First-principles data

Cu2ZrGa (Fm-3m), (100) surface by PBE -> E_surf 1.62 J/m²
Nb3Os2CuSn3 (Cc, monoclinic), (20-1) face by r2SCAN (remark: may be polar) -> E_surf 2.06 J/m²
BaSn2H (P3m1, trigonal), (11-21) face by r2SCAN+rVV10 -> E_surf 0.46 J/m²
Ca3Cu2Si2 (R-3m, rhombohedral), (0001) face by r2SCAN -> E_surf 0.35 J/m²
CsCl-type LiPd (Pm-3m), (110) surface by r2SCAN+rVV10 -> E_surf 1.29 J/m²
LaIn3 (Pm-3m, cubic), (111) face by r2SCAN -> E_surf 0.73 J/m²
TiRh2Cu (P4/mmm, tetragonal), (100) face by r2SCAN -> E_surf 2.30 J/m²
BOF (Pmn21, orthorhombic), (110) face by r2SCAN+D4 -> E_surf 0.21 J/m²